Crystal  Space group  System  Method  Remark  Result
SrLu2HfO6  R-3  on the lattice of SrLa2HfO6  DFT-PBEsol  -  computed smallest valence-to-conduction band gap at the same k-point 3.181 eV
rhombohedral Ag₂TiWO₆  R3, No. 146  on the lattice of Ag2HfWO6  DFT (LDA)  -  computed smallest valence-to-conduction band gap at the same k-point 1.938 eV
CsRbLa2O4  P-6m2  -1% uniaxial strain along [1-100]  DFT (LDA)  -  computed smallest valence-to-conduction band gap at the same k-point 3.028 eV
monoclinic Hf₂PtSe₄Te₂  Cm, No. 8  -  HSE12  -  computed smallest valence-to-conduction band gap at the same k-point 1.229 eV
4H-Ge  P63/mmc  +3% uniaxial strain along [0001], other dimensions held  DFT-HSE06  -  computed smallest valence-to-conduction band gap at the same k-point 0.177 eV
MgTiCl6  R-3  -  GW (G0W0 from PBE)  -  computed smallest valence-to-conduction band gap at the same k-point 4.085 eV
triclinic CuAgCdGeSe₂Te₂  P1, No. 1  +2% uniaxial strain along [010]  DFT-HSE06  -  computed smallest valence-to-conduction band gap at the same k-point 0.630 eV
trigonal PdTl₂F₆  P3̄m1, No. 164  -  DFT (LDA)  -  computed smallest valence-to-conduction band gap at the same k-point 1.596 eV
trigonal HfPt₂S₂Se₄  P3̄m1, No. 164  -  HSE06+D3(BJ)  -  computed smallest valence-to-conduction band gap at the same k-point 1.253 eV
monoclinic ordered Sn₀.₂₅Ge₀.₇₅O₂  C2/m, No. 12  +2% uniaxial strain along [100]  GW (G0W0 from PBE)  -  computed smallest valence-to-conduction band gap at the same k-point 3.111 eV
tetragonal BaPbAg₂Te₂F₂  P4mm, No. 99  -  GW (G0W0 from PBEsol)  -  computed smallest valence-to-conduction band gap at the same k-point 1.616 eV
monoclinic Si₂H₇NS  Cc, No. 9  -  SCAN  -  computed smallest valence-to-conduction band gap at the same k-point 3.304 eV
CO2  R-3c  -  r²SCAN+D3(BJ)  -  computed smallest valence-to-conduction band gap at the same k-point 7.437 eV
tetragonal B₇NP₆  I4̄m2, No. 119  +3% biaxial strain in the (001) plane  DFT-HSE06  -  computed smallest valence-to-conduction band gap at the same k-point 1.258 eV
tetragonal Sc₄In₃N₇  I4/mmm, No. 139  at 12 GPa  DFT-HSE06  -  computed smallest valence-to-conduction band gap at the same k-point 1.614 eV; median optical transition energy E_med 6.713 eV
monoclinic In₂BAl₅N₈  Cm, No. 8  -  r²SCAN+D3(BJ)-ATM  -  computed smallest valence-to-conduction band gap at the same k-point 2.578 eV
orthorhombic La₃NbO₇  Pnma, No. 62  -2.4% biaxial strain in the (100) plane  optPBE-vdW  -  computed smallest valence-to-conduction band gap at the same k-point 3.004 eV
monoclinic Sn₃PbO₈  Pm, No. 6  +2% biaxial strain in the (001) plane  DFT-r2SCAN  doubtful: two programs disagree under PBEsol  computed smallest valence-to-conduction band gap at the same k-point 1.006 eV
monoclinic ordered NaBa₀.₅Sr₀.₅BO₃  Cm, No. 8  +2% biaxial strain in the (100) plane  M06  -  computed smallest valence-to-conduction band gap at the same k-point 6.044 eV
monoclinic Sn₂PtSe₆  C2/m, No. 12  +2% biaxial strain in the (001) plane, other dimensions held  DFT-HSE06  -  computed smallest valence-to-conduction band gap at the same k-point 1.580 eV
orthorhombic BiMoN₃  Ama2, No. 40  -2% uniaxial strain along [100]  DFT-HSE06  -  computed smallest valence-to-conduction band gap at the same k-point 2.067 eV; E(ε) − E(0) 4.313 meV/atom; uniaxial stress σ (positive in tension) -4.265 GPa
pyrophyllite dehydroxylate (Al₂Si₄O₁₁)  -  -  SCAN  -  computed smallest valence-to-conduction band gap at the same k-point 4.887 eV
rhombohedral AgAu₃Bi₄O₈  R3̄m, No. 166  -  TASK  -  computed smallest valence-to-conduction band gap at the same k-point 1.525 eV
orthorhombic Al₄GaNP₄  Imm2, No. 44  -1% uniaxial strain along [001]  HSE06@PBE  -  computed smallest valence-to-conduction band gap at the same k-point 1.446 eV